Calculated properties

GaN, manganese-germanium pair (MnGa–GeGa), charge +1, spin 2, about C1 symmetry, nucleus: Mn with 4 N at 1.92 to 2.08 Å, part of the defect and with the most spin by r2SCAN on HSE06 geometries (remark: transition-metal guests' couplings missed their lab check; the orbital term is left out, and may be large) => ⁵⁵Mn isotropic hyperfine coupling constant -66.5 MHz, uniaxial hyperfine parameter b of manganese-55 (defined by A∥ = a + 2b) -24.9 MHz